TASK run on beta-Mg3As2 (P-3m1) finished: calculated excess of the least direct gap over the band gap in TASK = 0.63 eV
r2SCAN+rVV10 run on KTl3Mn2Sn2Te8 (#16) finished: net moment = 0.00 μB/atom
HSE06 run on RhIrSe3 (#29) finished: calculated band gap = 0.40 eV
HSE06 with spin-orbit coupling run on La3TeI7 (P3m1) finished: excess of the least direct gap over the band gap with spin-orbit coupling in HSE06 = 0.01 eV, overall share of the valence edge's spins on one axis in HSE06 = 50 %, valley splitting of the valence edge in HSE06 = 0.000 meV
r2SCAN run on Ga2PSe (#186) finished: electronic permittivity by r2SCAN = 8.19
r2SCAN+rVV10 run on CsPrZnSeS2 (Cmcm) (remark: 4f moments left out) finished: net moment = 0.00 μB/atom
r2SCAN run on CrFe2B12 (#58) finished: energy of formation = -0.15 eV/atom
HSE06 run on Mg2SbN3 (#136) finished: energy of formation = -0.35 eV/atom
r2SCAN run on TaV5C3 (#12) finished: root-mean-square Fermi velocity = 2.94 10⁵ m/s, plasma frequency along a = 3.28 eV, plasma frequency along b = 3.85 eV, plasma frequency along c = 3.40 eV
HSE06 run on ZnBeSi2N4 (#7) finished: calculated band gap = 6.03 eV
r2SCAN run on PaFeSb (F-43m), (100) surface finished: surface energy = 0.92 J/m2
r2SCAN run on Y3Ta3OsIr4PtSb6 (#189) finished: density = 12.33 g/cm³, energy above competing phases = 241 meV/atom, cohesive energy = 5.85 eV/atom, states at Fermi level = 0.52 per eV per atom
HSE06 run on Bi3NbO7 (C2221) finished: calculated least direct gap = 3.19 eV, density = 8.48 g/cm³, energy above competing phases = 22 meV/atom
r2SCAN run on (01-12)-oriented Cu3Si2 surface (#166) finished: surface energy = 0.96 J/m2
PBEsol+U+V run on mullite-type GdMn2O5, element: Mn finished: mean U by linear response = 7.26 eV, mean V to the ligands by linear response = 1.13 eV, d share of the valence-band top by PBEsol+U+V = 10 %
a switching path (energies and Berry phases in r2SCAN+U) run on rhombohedral BiFeO3 (R3c) finished: ideal switching field = 11.6 MV/cm
r2SCAN run on CoSbSe (#29) finished: net moment = 0.00 μB/atom
r2SCAN+rVV10 run on La8Ga7Si9 (P-6m2) finished: bulk modulus = 84 GPa
r2SCANh run on Rb3LuGe2O7 (#194) finished: calculated least direct gap = 4.78 eV, density = 5.14 g/cm³, energy above competing phases = -44 meV/atom
r2SCANh, of the electrons alone, at long wavelengths run on YTiTaO6 (P21/c) finished: birefringence = 0.087, refractive index = 2.126
r2SCAN run on HfTi3TaN5 (#8) finished: bulk modulus = 294 GPa
r2SCAN run on Ca2Si5N8 (Cc), (110) surface finished: surface energy = 1.86 J/m2
r2SCAN run on BaReOs3Si4 (Pm) finished: shear modulus = 74 GPa, Young's modulus = 195 GPa
r2SCAN+rVV10 run on Pb3Hf2S7 (#62) finished: density = 6.75 g/cm³, energy above competing phases = 56 meV/atom, cohesive energy = 4.88 eV/atom